Cs2GeCl5Br [I4mm], +1.6% uniaxial strain along [110] by PET-OMat-S (machine-learned potential) (remark: without LO-TO splitting) -> highest optical phonon frequency at Γ 281 cm-1
AlSr<sub>2</sub>O<sub>3</sub>H [I4mm], +1.5% biaxial strain parallel to (110) by DFT-PBEsol (remark: without LO-TO splitting) -> highest optical phonon frequency at Γ 886 cm-1
PtAu [P-6m2] by rev-vdW-DF2 (remark: without LO-TO splitting) -> highest optical phonon frequency at Γ 131 cm-1
Pt<sub>3</sub>CoSi<sub>8</sub> [Pm-3m] by DFT (LDA) (remark: without LO-TO splitting) -> highest optical phonon frequency at Γ 436 cm-1